DFT results

[PET-OMat-S (machine-learned potential)] BaSrNi4 in Immm: Voigt–Reuss–Hill shear modulus = 30.37 GPa, E_VRH = 77.40 GPa, Poisson's ratio ν_H in the Hill approximation = 0.274, longitudinal acoustic velocity (polycrystalline average) = 4.032 km s⁻¹, polycrystalline shear wave velocity = 2.249 km s⁻¹, Debye temperature from elastic wave velocities = 269.4 K
[PET-OMAD-S (machine-learned potential)] CaLiSb in I4/mmm: Voigt–Reuss–Hill shear modulus = 21.61 GPa, E_VRH = 53.75 GPa, elastic stiffness constant C11 = 72.48 GPa, elastic stiffness constant C12 = 25.11 GPa, elastic stiffness constant C13 = 11.91 GPa, elastic stiffness constant C33 = 72.19 GPa
[PET-OMAD-S (machine-learned potential)] ScLi2Sb in P4/mmm: Voigt–Reuss–Hill shear modulus = 38.90 GPa, E_VRH = 89.66 GPa, elastic stiffness constant C11 = 102.9 GPa, elastic stiffness constant C12 = 42.45 GPa, elastic stiffness constant C13 = 17.97 GPa, elastic stiffness constant C33 = 54.07 GPa
[PET-MAD-S 1.6 (machine-learned potential)] Mg2Sn2P3As in C2: Voigt–Reuss–Hill shear modulus = 24.60 GPa, E_VRH = 64.46 GPa, Poisson's ratio ν_H in the Hill approximation = 0.310, longitudinal acoustic velocity (polycrystalline average) = 4.949 km s⁻¹, polycrystalline shear wave velocity = 2.597 km s⁻¹, Debye temperature from elastic wave velocities = 292.5 K
[GGA-PBEsol] LaRu2BGe2 in P4/mmm: Voigt–Reuss–Hill shear modulus = 97.85 GPa, E_VRH = 244.8 GPa, elastic stiffness constant C11 = 358.3 GPa, elastic stiffness constant C12 = 111.1 GPa, elastic stiffness constant C13 = 71.53 GPa, elastic stiffness constant C33 = 270.7 GPa
[PET-OMAD-S (machine-learned potential)] Cs4BaSr3Bi4 in I-42m: Voigt–Reuss–Hill shear modulus = 5.63 GPa, E_VRH = 14.75 GPa, maximum zone-centre phonon frequency ω_max of the modelled cell = 130.9 cm⁻¹, mixing energy relative to CsSrBi and CsBaBi in the P4/nmm structure = 2.589 meV atom⁻¹, Poisson's ratio ν_H in the Hill approximation = 0.311, longitudinal acoustic velocity (polycrystalline average) = 2.041 km s⁻¹
[HISS] TlZrS2Cl in P2_1/m: Voigt–Reuss–Hill shear modulus = 12.25 GPa, E_VRH = 32.43 GPa, maximum zone-centre phonon frequency ω_max of the modelled cell = 339.4 cm⁻¹, Poisson's ratio ν_H in the Hill approximation = 0.324, longitudinal acoustic velocity (polycrystalline average) = 3.112 km s⁻¹, polycrystalline shear wave velocity = 1.589 km s⁻¹
[SevenNet-l3i5 (machine-learned potential)] SrOs2O6 in P-31m: Voigt–Reuss–Hill shear modulus = 29.04 GPa, E_VRH = 77.94 GPa, elastic stiffness constant C11 = 175.2 GPa, elastic stiffness constant C12 = 109.7 GPa, elastic stiffness constant C13 = 46.77 GPa, elastic stiffness constant C33 = 79.62 GPa
[SevenNet-0 (machine-learned potential)] Sc2InO in R-3m (remark: doubtful: it relaxed to a cell whose proportions differ from the given one's by over 8%): Voigt–Reuss–Hill shear modulus = 26.94 GPa, E_VRH = 74.56 GPa, elastic stiffness constant C11 = 137.3 GPa, elastic stiffness constant C12 = 92.71 GPa, elastic stiffness constant C13 = 92.84 GPa, elastic stiffness constant C33 = 129.1 GPa
[PET-OMat-S (machine-learned potential)] MgLa2Al7 in P-4m2: Voigt–Reuss–Hill shear modulus = 33.31 GPa, E_VRH = 85.12 GPa, elastic stiffness constant C11 = 97.82 GPa, elastic stiffness constant C12 = 38.21 GPa, elastic stiffness constant C13 = 49.73 GPa, elastic stiffness constant C33 = 106.2 GPa
[r²SCAN] L10 PdCu: Voigt–Reuss–Hill shear modulus = 49.89 GPa, E_VRH = 136.6 GPa, energy relative to the CsCl-type phase = 0.34 meV atom⁻¹, Poisson's ratio ν_H in the Hill approximation = 0.369
[GGA-PBEsol] CuSbSn in F-43m: Voigt–Reuss–Hill shear modulus = 15.75 GPa, E_VRH = 44.13 GPa, elastic stiffness constant C11 = 129.9 GPa, elastic stiffness constant C12 = 46.98 GPa, elastic stiffness constant C44 = 7.11 GPa, Poisson's ratio ν_H in the Hill approximation = 0.401
[PET-OMat-S (machine-learned potential)] HfTi2Hg3 in P4/mmm: Voigt–Reuss–Hill shear modulus = 29.86 GPa, E_VRH = 81.94 GPa, elastic stiffness constant C11 = 117.7 GPa, elastic stiffness constant C12 = 99.57 GPa, elastic stiffness constant C13 = 103.5 GPa, elastic stiffness constant C33 = 113.6 GPa
[GFN1-xTB (tight binding)] Pb3HgSeTe3 in Amm2 (remark: doubtful: it relaxed to a cell whose proportions differ from the given one's by over 8%): Voigt–Reuss–Hill shear modulus = 41.28 GPa, E_VRH = 106.7 GPa, Poisson's ratio ν_H in the Hill approximation = 0.292, longitudinal acoustic velocity (polycrystalline average) = 3.873 km s⁻¹, polycrystalline shear wave velocity = 2.099 km s⁻¹, Debye temperature from elastic wave velocities = 228.4 K
[MACE-MPA-0 (machine-learned potential)] MoSiGe in P3_212: Voigt–Reuss–Hill shear modulus = 125.5 GPa, E_VRH = 313.4 GPa, maximum zone-centre phonon frequency ω_max of the modelled cell = 321.7 cm⁻¹, mixing energy relative to MoSi2 and MoGe2 in the P6222 structure = 31.07 meV atom⁻¹, Poisson's ratio ν_H in the Hill approximation = 0.249, longitudinal acoustic velocity (polycrystalline average) = 7.045 km s⁻¹
[r²SCAN] Pt4Al7Sn in P-43m: Voigt–Reuss–Hill shear modulus = 41.59 GPa, E_VRH = 113.6 GPa, maximum zone-centre phonon frequency ω_max of the modelled cell = 315.1 cm⁻¹, mixing energy relative to PtSn2 and PtAl2 in the Fm-3m structure = 14.43 meV atom⁻¹, Poisson's ratio ν_H in the Hill approximation = 0.366, longitudinal acoustic velocity (polycrystalline average) = 4.814 km s⁻¹